First-principles data

a-Ta<sub>2</sub>O<sub>5</sub> with a surface OH coverage of 4.7 per nm², reaction MoOF4 → MoOF3* + F*, 1.27 nm² supercell; optB88-vdW//r²SCAN+rVV10 (remark: r2SCAN+rVV10 missed its lab check on barriers; one patch of a glass that a learned potential made; the slab has a lower form); saddle-point energy relative to the isolated reactants -1.11 eV
clean Mo(110) surface, reaction Ta(NMe2)5 → Ta(NMe2)4* + NMe2* (Ta(NMe2)5 = pentakis(dimethylamido)tantalum), 1.12 nm² supercell; RPBE//r²SCAN+rVV10 (remark: r2SCAN+rVV10 missed its lab check on barriers; the saddle covers only part of the step); saddle-point energy relative to the isolated reactants 1.58 eV
a-HfO<sub>2</sub> with a surface OH coverage of 6.7 per nm², reaction [C4H4N]* + HfCp(NMe2)3 → NMe2* + [C4H4N]Hf(C5H5)(NMe2)2 (HfCp(NMe2)3 = (cyclopentadienyl)tris(dimethylamido)hafnium) at a full inhibitor layer of pyrrole (bound by pyrrole + OH* → C4H4N* + H2O; 3.3 per nm²), 1.19 nm² supercell; rev-vdW-DF2//r²SCAN+rVV10 (remark: not checked against measurements; an unconfirmed saddle; one patch of a glass that a learned potential made); saddle-point energy relative to the isolated reactants 0.54 eV; E<sub>TS</sub> − E<sub>IS</sub>, with the adsorbed state as initial state (IS) 1.40 eV
amorphous Al2O3 with 7.2 OH per nm², reaction [CH3O3S]* + MoO2Cl2 → Cl* + [CH3O3S]MoO2Cl at a full inhibitor layer of methanesulfonic acid (bound by MeSO3H + OH* → CH3SO3* + H2O; 3.6 per nm²), less one molecule per cell,, 1.11 nm² cell; rev-vdW-DF2//r²SCAN+rVV10 (remark: not checked against measurements; one patch of a glass that a learned potential made; the slab has a lower form); saddle-point energy relative to the isolated reactants 0.61 eV; E<sub>TS</sub> − E<sub>IS</sub>, with the adsorbed state as initial state (IS) 1.66 eV; reaction energy before product desorption, relative to the separated reactants -0.58 eV; reaction energy to the fully separated products, referenced to the separated reactants 0.69 eV